According to MACE-MPA-0 (machine-learned potential), monoclinic ordered Ta0.4Nb0.6C [C2/m, no. 12] has a wavenumber of the lowest-lying optical phonon at the Brillouin zone centre (negative if imaginary) of 106.1 cm^-1.
At the DFT-LDA level, TaSiC2 [P63mc] shows a wavenumber of the lowest-lying optical phonon at the Brillouin zone centre (negative if imaginary) of 64.79 cm^-1.
According to PET-OMAD-S (machine-learned potential), rhombohedral Li4Au2GePb [R3m, no. 160] has a wavenumber of the lowest-lying optical phonon at the Brillouin zone centre (negative if imaginary) of 39.02 cm^-1.
According to PBE+D3, β-BaCu2S2 has a wavenumber of the lowest-lying optical phonon at the Brillouin zone centre (negative if imaginary) of 79.52 cm^-1.
At the PET-OMAD-S (machine-learned potential) level, trigonal Sn3Pb3Si2 [P3m1, no. 156] shows a wavenumber of the lowest-lying optical phonon at the Brillouin zone centre (negative if imaginary) of 15.85 cm^-1.
According to DFT (PBE), Li2MgHg [Fm-3m] has a wavenumber of the lowest-lying optical phonon at the Brillouin zone centre (negative if imaginary) of 117.9 cm^-1.
According to DFT (PBEsol), Ta2WGe3 [Cmcm] has a wavenumber of the lowest-lying optical phonon at the Brillouin zone centre (negative if imaginary) of -59.58 cm^-1.
At the optB88-vdW level, tetragonal LaSc [P4/mmm, no. 123] (biaxial ε_∥ = +1%, (001) plane) shows a wavenumber of the lowest-lying optical phonon at the Brillouin zone centre (negative if imaginary) of 149.8 cm^-1.
At the SevenNet-l3i5 (machine-learned potential) level, tetragonal BaPbRu2O6 [I-42m, no. 121] shows a wavenumber of the lowest-lying optical phonon at the Brillouin zone centre (negative if imaginary) of -54.64 cm^-1.
At the DFT (r2SCAN) level, tetragonal Ge2Si [I-4m2, no. 119] (ε_biax = +2% in the (110) plane, all other strains zero) shows a wavenumber of the lowest-lying optical phonon at the Brillouin zone centre (negative if imaginary) of 83.95 cm^-1.
At the DFT (PBEsol) level, orthorhombic SrPbTi2O6 [Pmm2, no. 25] (+4.5% shear, axes [001] and [100]) shows a wavenumber of the lowest-lying optical phonon at the Brillouin zone centre (negative if imaginary) of 64.25 cm^-1, an average high-frequency dielectric constant of 6.537 and an orientationally averaged refractive index in the long-wavelength limit of 2.557. As measured, Pb0.5Sr0.5TiO3 (alloy) has a refractive index of 2.27 (film, at 532 nm).
According to DFT (PBE), yavapaiite-type BaSnP2O8 (-4.5% axial strain along [010] at fixed cross-section) has a wavenumber of the lowest-lying optical phonon at the Brillouin zone centre (negative if imaginary) of -54.68 cm^-1, an average high-frequency dielectric constant of 2.941 and an orientationally averaged refractive index in the long-wavelength limit of 1.715.
According to DFT (PBEsol), BaCaHf2O6 [Fm-3m] has a wavenumber of the lowest-lying optical phonon at the Brillouin zone centre (negative if imaginary) of -185.6 cm^-1.
At the DFT (PBE) level, pyrite-type PdS2 [Pa-3] shows a wavenumber of the lowest-lying optical phonon at the Brillouin zone centre (negative if imaginary) of 89.27 cm^-1.
At the GFN1-xTB (tight binding) level, orthorhombic W2MoVS8 [Pmm2, no. 25] shows a wavenumber of the lowest-lying optical phonon at the Brillouin zone centre (negative if imaginary) of 19.26 cm^-1.
According to PET-OMAD-S (machine-learned potential), cubic CaSnO3 has a wavenumber of the lowest-lying optical phonon at the Brillouin zone centre (negative if imaginary) of -143.4 cm^-1.
According to DFT (PBEsol), Li2MnN2 [P-3m1] (+1.5% uniaxial strain along [1-100]) has a wavenumber of the lowest-lying optical phonon at the Brillouin zone centre (negative if imaginary) of 299.5 cm^-1.
At the DFT (PBEsol) level, trigonal ordered CdS0.75Te0.25 [P3m1, no. 156] (ε_biax = -3.6% in the (0001) plane, all other strains zero) shows a wavenumber of the lowest-lying optical phonon at the Brillouin zone centre (negative if imaginary) of 11.70 cm^-1.
At the MACE-MPA-0 (machine-learned potential) level, Zn3InScO6 [R3m] shows a wavenumber of the lowest-lying optical phonon at the Brillouin zone centre (negative if imaginary) of 53.60 cm^-1.
According to MACE-MPA-0 (machine-learned potential), Zn4SbB3O10 [Cm] has a wavenumber of the lowest-lying optical phonon at the Brillouin zone centre (negative if imaginary) of 38.52 cm^-1.
According to PBE+D3(BJ), Al2S2Se [P-3m1] has a wavenumber of the lowest-lying optical phonon at the Brillouin zone centre (negative if imaginary) of -111.5 cm^-1.
According to DFT (PBEsol), hexagonal La2O3 [P-3m1, no. 164] (biaxial ε_∥ = +1.5%, (0001) plane) has a wavenumber of the lowest-lying optical phonon at the Brillouin zone centre (negative if imaginary) of 103.9 cm^-1, an average high-frequency dielectric constant of 4.895, an orientationally averaged refractive index in the long-wavelength limit of 2.212 and a refractive index difference n_e − n_o of -0.002. When unstrained La2O3 (P-3m1) is measured, the electronic permittivity is 4 (refractive index squared) and the refractive index is 1.89 (at 2000 nm).
According to CHGNet 0.3.0+D3(BJ) (machine-learned potential), trigonal ZrSe2 [P-3m1, no. 164] has a wavenumber of the lowest-lying optical phonon at the Brillouin zone centre (negative if imaginary) of 114.0 cm^-1.
At the GFN1-xTB (tight binding) level, orthorhombic ordered InP0.25As0.75 [Cmm2, no. 35] (biaxial ε_∥ = +3.6%, (100) plane) shows a wavenumber of the lowest-lying optical phonon at the Brillouin zone centre (negative if imaginary) of 34.31 cm^-1.